First-principles data

Crystal & Symmetry & System & Theory & Remark & Result \\
\hline
strontium bismuth oxide (Sr$_{2}$Bi$_{2}$O$_{7}$) & Imma & Bi-on-Sr antisite (BiSr), 4a site at (0, 0, 0) & r²SCAN with HSE06 band edges & further charges may be stable & unpaired-spin count for q = +2 1; unpaired-spin count for q = +1 0.00 \\
Ba3Ca2Si2N6 & C2/c & Ba on Ca's site & r²SCAN with HSE06 band edges & - & unpaired-spin count for q = +1 1; unpaired-spin count for q = 0 0.00; unpaired-spin count for q = -1 1 \\
Li$_{3}$SbO$_{4}$ & P2/c & Si at the Sb position (SiSb) & r²SCAN with HSE06 band edges & - & unpaired-spin count for q = +1 0.00; unpaired-spin count for q = 0 1; unpaired-spin count for q = -1 0.00 \\
La2GaN3 & C2/c & interstitial N & r²SCAN with HSE06 band edges & further charges may be stable & unpaired-spin count for q = +3 0.00; unpaired-spin count for q = +1 2; unpaired-spin count for q = -1 0.00; unpaired-spin count for q = -3 0.00 \\
Mg4TeSe3 & R3m & F on Se's site, site 3a at 0 0 0.81 & r²SCAN+rVV10 with HSE06 band edges & - & unpaired-spin count for q = +1 0.00; unpaired-spin count for q = 0 1; unpaired-spin count for q = -1 0.00 \\
yavapaiite-type BaSn(PO$_{4}$)$_{2}$ & - & Al at the Sn position (AlSn) & r²SCAN with HSE06 band edges & further charges may be stable & unpaired-spin count for q = 0 1; unpaired-spin count for q = -1 0.00 \\
h-BN & - & Si at an interstitial site (Si$_{i}$) & r²SCAN+rVV10 with HSE06 band edges & - & unpaired-spin count for q = +2 0.00; unpaired-spin count for q = +1 1; unpaired-spin count for q = 0 2; unpaired-spin count for q = -1 1; unpaired-spin count for q = -2 0.00 \\
potassium titanium oxide (K$_{2}$TiO$_{3}$) & Cmcm & Ta at the Ti position (TaTi) & r²SCAN with HSE06 band edges & further charges may be stable & unpaired-spin count for q = +1 0.00; unpaired-spin count for q = 0 1 \\
strontium niobium oxide (SrNb$_{2}$O$_{4}$) & Pbcm & Cl at the O position (ClO), 4d position, fractional coordinates 0.49, 0.65, 0.25 & r²SCAN with HSE06 band edges & further charges may be stable & unpaired-spin count for q = +1 0.00; unpaired-spin count for q = 0 1; unpaired-spin count for q = -1 0.00 \\
Si & - & substitutional Pt (PtSi) & r²SCAN with HSE06 band edges & - & unpaired-spin count for q = +1 1; unpaired-spin count for q = 0 0.00; unpaired-spin count for q = -1 1 \\
Te$_{3}$SeO$_{8}$ & P$\bar{1}$ & N at the O position (NO), 2i Wyckoff site with reduced coordinates (0.24, 0.97, 0.43) & r²SCAN+rVV10 with HSE06 band edges & - & unpaired-spin count for q = +3 2; unpaired-spin count for q = +2 1; unpaired-spin count for q = +1 0.00; unpaired-spin count for q = -1 0.00 \\
ScAlO3 perovskite & Pnma & Al on Sc's site & r²SCAN with HSE06 band edges & further charges may be stable & unpaired-spin count for q = +2 0.00; unpaired-spin count for q = +1 1; unpaired-spin count for q = 0 0.00 \\
double perovskite Sr$_{2}$MgMoO$_{6}$ & I4/m & Nb at the Mo position (NbMo) & r²SCAN with HSE06 band edges & - & unpaired-spin count for q = +1 0.00; unpaired-spin count for q = 0 1; unpaired-spin count for q = -1 0.00 \\
kyanite-type Al$_{2}$GeO$_{5}$ & - & Si at the Al position (SiAl), 2i Wyckoff site with reduced coordinates (0.04, 0.32, 0.3) & r²SCAN with HSE06 band edges & - & unpaired-spin count for q = +1 0.00; unpaired-spin count for q = 0 1; unpaired-spin count for q = -1 0.00 \\
BaMg(CO$_{3}$)$_{2}$ & R$\bar{3}$ & Ni at the Mg position (NiMg) & r²SCAN with HSE06 band edges & - & unpaired-spin count for q = +2 0.00; unpaired-spin count for q = +1 1; unpaired-spin count for q = 0 2; unpaired-spin count for q = -1 1; unpaired-spin count for q = -2 0.00; unpaired-spin count for q = -4 0.00 \\
iridium vanadium oxide (IrV$_{3}$O$_{9}$) & C2/c & Ir-on-vanadium antisite (Ir$_{V}$), 4e Wyckoff site, (x, y, z) = (0, 0.47, 0.25) & r²SCAN with HSE06 band edges & further charges may be stable & unpaired-spin count for q = 0 0.00; unpaired-spin count for q = -1 1; unpaired-spin count for q = -2 0.00 \\
magnesium mercury oxide (MgHgO$_{2}$) & R$\bar{3}$m & Mg vacancy (VMg) & r²SCAN with HSE06 band edges & further charges may be stable & unpaired-spin count for q = 0 2; unpaired-spin count for q = -1 1; unpaired-spin count for q = -2 0.00 \\
NaPbB$_{5}$O$_{9}$ & P2$_{1}$/c & Fe at the Na position (FeNa) & r²SCAN with HSE06 band edges & further charges may be stable & unpaired-spin count for q = +2 5; unpaired-spin count for q = +1 4; unpaired-spin count for q = 0 3; unpaired-spin count for q = -2 3; unpaired-spin count for q = -3 2 \\
strontium tin sulfide (SrSnS$_{3}$) & Pnma & Sn-on-S antisite (SnS), 4c position, (x, y, z) = (0.47, 0.25, 0.1) & r²SCAN with HSE06 band edges & further charges may be stable & unpaired-spin count for q = +4 0.00; unpaired-spin count for q = +2 0.00; unpaired-spin count for q = +1 1; unpaired-spin count for q = -1 1; unpaired-spin count for q = -2 0.00 \\
barium magnesium oxide (BaMgO$_{2}$) & P4/nmm & Mg vacancy (VMg) & r²SCAN with HSE06 band edges & - & unpaired-spin count for q = +1 1; unpaired-spin count for q = 0 0.00; unpaired-spin count for q = -1 1; unpaired-spin count for q = -2 0.00 \\
Bi$_{6}$Ti$_{3}$TeO$_{18}$ & P1 & Te vacancy (VTe) & r²SCAN with HSE06 band edges & - & unpaired-spin count for q = +4 0.00; unpaired-spin count for q = -1 1; unpaired-spin count for q = -2 2; unpaired-spin count for q = -6 0.00 \\
BeZnSi2P4 & I-4 & Ni on Zn's site & r²SCAN with HSE06 band edges & - & unpaired-spin count for q = +1 3; unpaired-spin count for q = 0 2; unpaired-spin count for q = -1 1; unpaired-spin count for q = -2 0.00 \\
potassium gold sulfide (KAuS$_{5}$) & Ibam & Au vacancy (VAu) & r²SCAN with HSE06 band edges & From another starting structure this defect rearranged the whole cell, so a lower form exists, its energies are upper limits, and its levels may be wrong & unpaired-spin count for q = +1 0.00; unpaired-spin count for q = 0 1; unpaired-spin count for q = -1 0.00 \\
alpha-quartz SiO$_{2}$ & - & Pb at the Si position (PbSi) & r²SCAN with HSE06 band edges & - & unpaired-spin count for q = +1 1; unpaired-spin count for q = 0 0.00; unpaired-spin count for q = -1 1; unpaired-spin count for q = -2 0.00 \\